Calculated properties

| Formula | Symmetry | Functional | Quadrupole coupling size (Li) [MHz] | Highest NQR line (Li) [MHz] | Field gradient Vzz (Fe) [×10²¹ V/m²] | Field gradient's asymmetry (Fe) |
|---|---|---|---|---|---|---|
| KLiFe2P2 | P4mm | r2SCAN | 0.145 | 0.073 | -3.31 | 0.49 |